DFT results

compound & space group & system & theory & remark & ΔE$_{f}$ [eV/atom] \\
\hline
cadmium zinc mercury sulfide Cd$_{2}$ZnHgS$_{4}$ & Pc, No. 7 & 2/2 SL & LDA & - & -0.65 \\
Mn4Fe & I4/m & - & rMS-RPBEl & doubtful: it includes the strain energy of another functional's geometry & 0.21 \\
VAgAu & C2/m & 2 + 2 superlattice & r2SCAN & - & 0.17 \\
In$_{4}$P$_{2}$AsSb & I$\bar{4}$, No. 82 & - & PBEsol & - & -0.15 \\